First-principles data

PET-OMat-S (machine-learned potential) predicts that orthorhombic GeMoSi3W [Amm2, no. 38] has a lowest optical phonon at the zone centre (negative if imaginary) of 168.3 cm⁻¹. PBEsol gives tetragonal ordered Mg0.2Hg0.8S [I-4m2, no. 119] a lowest optical phonon at the zone centre (negative if imaginary) of 22.44 cm⁻¹. PET-OMat-S (machine-learned potential) predicts that monoclinic CoIrSi2 [P21, no. 4] has a lowest optical phonon at the zone centre (negative if imaginary) of 86.50 cm⁻¹. PET-OMAD-S (machine-learned potential) gives orthorhombic HfNZr [Pmn21, no. 31] a lowest optical phonon at the zone centre (negative if imaginary) of 42.37 cm⁻¹. PET-OMAD-S (machine-learned potential) gives monoclinic ordered Sb2Se1.5Te1.5 [C2/m, no. 12] a lowest optical phonon at the zone centre (negative if imaginary) of 28.48 cm⁻¹. MACE-MPA-0 (machine-learned potential) gives monoclinic CoNi3Si2 [P21/m, no. 11] a lowest optical phonon at the zone centre (negative if imaginary) of 105.6 cm⁻¹. SevenNet-l3i5 (machine-learned potential) predicts that PdNiTe4 [C2/m] has a lowest optical phonon at the zone centre (negative if imaginary) of 45.49 cm⁻¹. PET-OMAD-S+D3(BJ) (machine-learned potential) predicts that monoclinic BiSb3Se2Te4 [Pm, no. 6] has a lowest optical phonon at the zone centre (negative if imaginary) of 49.60 cm⁻¹.